formula, space group, case, functional, result
Ta3Al2C, P4_132, "sodium dopant on an aluminum site, on 1 of 8 sublattice sites", GGA-PBEsol, calculated highest occupied to lowest unoccupied eigenvalue gap 0.000 eV
In2Ga2P3As, Pm, "neutral gallium-on-phosphorus antisite (site 3 of 6), 32-atom simulation cell", GGA-PBEsol, calculated highest occupied to lowest unoccupied eigenvalue gap 0.000 eV
Li2PbSnS2Se2, C2, "arsenic dopant on a sulfur site, on 1 of 8 sublattice sites", MN15, calculated highest occupied to lowest unoccupied eigenvalue gap 2.549 eV; net magnetic moment of the simulation cell (spin only) 1 μB; maximum spin magnetic moment on a single atom 0.365 μB
Hg5O4Br2, Ibam, "neutral bromine-on-mercury antisite (site 3 of 3), 44-atom simulation cell", BLYP+D3(BJ), calculated highest occupied to lowest unoccupied eigenvalue gap 0.119 eV
Sn3Ge5Si4, Cm, "Al substituting for Ge (site 5 of 5), 1 in 15", AM05, calculated highest occupied to lowest unoccupied eigenvalue gap 0.000 eV
Sn2BiSb3Te8, Cm, "neutral interstitial tellurium, 42-atom simulation cell", rVV10, calculated highest occupied to lowest unoccupied eigenvalue gap 0.164 eV
SnGe2SiO8, P2/m, "gallium dopant on a germanium site, on 1 of 8 sublattice sites", HSE06 hybrid DFT, calculated highest occupied to lowest unoccupied eigenvalue gap 0.000 eV
SrBi2O6, P-31m, "P substituting for O, 1 in 18", HLE16, calculated highest occupied to lowest unoccupied eigenvalue gap 0.000 eV